We ran DFT (PBEsol) on the (001) orthorhombic Ta2NbC3 surface (#71) (thickness t = 18.9 Å) and found that its γ_surf is 3.7 J/m².

When the (100) surface of Ga5AsSb4 (Imm2) (4.3 Å film) is calculated with MACE-MPA-0 (machine-learned potential), the γ_surf is 0.4 J/m².

We ran DFT (PBEsol) on the (11-20) surface of MgCdSTe (P3m1) (8.6 Å film) and found that its γ_surf is 0.3 J/m².

We ran DFT (PBEsol) on the (110) tetragonal MoCrAl surface (#107) (thickness t = 6.5 Å) (remark: doubtful) and found that its γ_surf is 2.4 J/m².

We ran PET-MAD-S 1.6+D3(BJ) (machine-learned potential) on the (10-10) trigonal Na2LiF3 surface (#164) (thickness t = 11.0 Å) and found that its γ_surf is 1.1 J/m².

When the (11-20) trigonal HfZrTiN3 surface (#156) (thickness t = 9.4 Å) is calculated with SevenNet-0 (machine-learned potential), the γ_surf is 2.2 J/m².

When the (010) monoclinic BiSb3SeTe5 surface (#8) (thickness t = 6.4 Å) is calculated with DFT (PBE), the γ_surf is 0.3 J/m².

When the (100) surface of YAlSi (Cmcm) (4.0 Å film) is calculated with DFT (PBE) (remark: doubtful: it includes the strain energy of another functional's geometry), the γ_surf is 1.3 J/m².

We ran DFT (r2SCAN) on the (11-20) trigonal TiSi3C4 surface (#156) (thickness t = 6.3 Å) and found that its γ_surf is 2.4 J/m².

We ran DFT (PBEsol) on the (110) monoclinic Mn2V2O7 surface (#12) (thickness t = 5.0 Å) and found that its γ_surf is 0.6 J/m².

We ran DFT (PBEsol) on the (110) rock-salt ScN surface (thickness t = 11.1 Å) and found that its γ_surf is 3.0 J/m².

When the (11-20) trigonal ordered In0.25Ga0.5Al0.25Sb surface (#156) (thickness t = 11.0 Å) is calculated with DFT (PBEsol), the γ_surf is 0.5 J/m².

We ran DFT (PBE) on the (010) surface of In2GaAlP4 (Cm) (8.0 Å film) (remark: doubtful: it includes the strain energy of another functional's geometry) and found that its γ_surf is 0.6 J/m².

We ran rigid-ion Morse (force field) on the (100) orthorhombic TiGeO4 surface (#44) (thickness t = 7.4 Å) and found that its γ_surf is 0.8 J/m².

We ran MACE-MPA-0 (machine-learned potential) on the (11-20) surface of InBAs2 (P3m1) (3.8 Å film) and found that its γ_surf is 0.1 J/m².

When the (11-20) surface of GaAl3PAs3 (R3m) (8.0 Å film) is calculated with PET-MAD-S 1.6 (machine-learned potential), the γ_surf is 0.8 J/m².

When the (111) cuprite-structure Ag2O surface (thickness t = 8.0 Å) is calculated with vdW-DF-C09 (remark: doubtful: it includes the strain energy of another functional's geometry), the γ_surf is 0.8 J/m².

We ran DFT (r2SCAN) on the (100) surface of Pd4S (P-421c) (7.6 Å film) (remark: doubtful: it includes the strain energy of another functional's geometry) and found that its γ_surf is 1.3 J/m².

We ran RPBE on the (11-20) surface of SrCdSnH2 (P3m1) (14.2 Å film) and found that its γ_surf is 0.4 J/m².

When the (11-20) rhombohedral AgBiS2 surface (#166) (thickness t = 4.0 Å) is calculated with PET-OMAD-S+D3(BJ) (machine-learned potential), the γ_surf is 0.7 J/m².

When the (110) Heusler MnNi2Ge surface (thickness t = 6.2 Å) is calculated with CHGNet 0.3.0 (machine-learned potential), the γ_surf is 0.9 J/m².

We ran DFT (r2SCAN) on the (001) orthorhombic PdSn4 surface (#68) (thickness t = 6.4 Å) (remark: doubtful: it includes the strain energy of another functional's geometry) and found that its γ_surf is 0.6 J/m².

In experiments on SiO2 (amorphous), the mean surface energy is 0.259 J/m² (296 K, heat of solution). We ran DFT (LDA) on the (001) α-cristobalite SiO2 surface (thickness t = 12.4 Å) (remark: doubtful: it includes the strain energy of another functional's geometry) and found that its γ_surf is 2.1 J/m².

We ran DFT (LDA) on the (11-20) rhombohedral MgSiN2 surface (#166) (thickness t = 4.2 Å) (remark: doubtful: it includes the strain energy of another functional's geometry) and found that its γ_surf is 3.1 J/m².